Computed values

r2SCANh+SOC gives a S substitutional on Se (SSe) (6-fold site) in rhombohedral bismuth selenide (1 out of 21) a calculated largest eigenvalue gap in the neighborhood of the Fermi level of 0.256 eV and a calculated energy of the lowest unoccupied state relative to the highest occupied state of 0.256 eV. In experiments on undoped Bi2Se3 (tetradymite, R-3m), the band gap is 0.27 eV (298 K).